Calculated properties

[MPB, on r2SCAN with the gap of HSE06] CuSiP (#160): least pitch of two waveguides at 1550 nm = 1087 nm
[MPB, on r2SCAN with the gap of HSE06] AgGa2P5 (#121): least pitch of two waveguides at 1550 nm = 995 nm